[DFT-LDA] Ni4TeSSe6 (space group Cm) (remark: doubtful: it includes the strain energy of another functional's geometry): energy of mixing from Ni2TeSe3 and Ni2SSe3 in the C2/m structure = 11.33 meV/atom